Relaxed structures from a DFT study of ZrCp(NMe2)3 adsorbed on a free sheet of graphene

They can include metastable forms and reference structures, such as a clean host or a free molecule. Learned potentials proposed many of the starting structures, and made any amorphous part.

A slab (C61H23N3Zr), relaxed in r2SCAN+rVV10 with the first atom held:
88
Lattice="12.2736 0 0 -6.1368 10.6293 0 0 0 24" pbc="T T F"
C 0 0 5.001
C 2.454 0 5.007
C 4.909 0 5.036
C 7.364 0 5.046
C 9.819 0 5.031
C 0 1.417 5.002
C 2.455 1.417 5.004
C 4.909 1.418 5.034
C 7.364 1.418 5.044
C 9.819 1.418 5.029
C -1.228 2.126 5.016
C 1.227 2.126 4.998
C 3.682 2.126 5.019
C 6.136 2.126 5.042
C 8.591 2.127 5.036
C -1.227 3.543 5.017
C 1.227 3.544 5.003
C 3.681 3.544 5.021
C 6.136 3.543 5.042
C 8.591 3.544 5.032
C -2.455 4.252 5.025
C 0 4.252 5.012
C 2.454 4.252 5.012
C 4.909 4.252 5.038
C 7.364 4.252 5.041
C -2.455 5.669 5.03
C 0 5.669 5.023
C 2.454 5.669 5.028
C 4.909 5.669 5.041
C 7.364 5.669 5.041
C -3.683 6.378 5.036
C -1.228 6.378 5.03
C 1.227 6.378 5.031
C 3.682 6.378 5.038
C 6.136 6.378 5.041
C -3.683 7.795 5.031
C -1.228 7.795 5.037
C 1.227 7.795 5.042
C 3.682 7.795 5.04
C 6.137 7.795 5.033
C -4.91 8.504 5.023
C -2.455 8.504 5.032
C 0 8.504 5.043
C 2.454 8.504 5.043
C 4.909 8.504 5.031
C -4.91 9.92 5.005
C -2.455 9.921 5.026
C 0 9.921 5.045
C 2.455 9.921 5.043
C 4.91 9.921 5.018
H 1.62 0.515 7.594
H 11.205 0.597 7.607
H 2.002 2.92 7.603
H 9.635 3.145 7.64
H -1.035 4.966 7.614
H 2.873 4.394 8.026
H 3.645 2.815 8.262
C 2.686 3.354 8.338
C 0.979 0.3 8.436
C 11.839 0.335 8.442
C 9.821 3.054 8.721
C -0.841 4.801 8.685
H 0.195 5.075 8.891
H 9.601 2.027 9.016
N -1.096 3.422 9.064
H 9.092 3.709 9.224
H -1.494 5.494 9.238
N 2.119 3.297 9.666
C -4.724 10.57 9.734
C 5.263 10.626 9.741
Zr 0.354 2.273 9.983
H -3.696 10.463 10.05
H 4.236 10.572 10.075
H 3.188 4.967 10.386
C -5.87 10.383 10.54
C 2.993 3.914 10.639
H 3.972 3.411 10.688
H 2.542 3.885 11.631
H 6.397 10.105 11.583
H -1.667 3.885 11.793
N 0.022 2.663 11.976
H 1.671 1.479 12.533
C -1.068 3.408 12.569
C 0.837 2.025 12.986
H 10.544 2.759 13.165
H -0.694 4.191 13.245
H 0.261 1.311 13.597
H 1.272 2.765 13.675
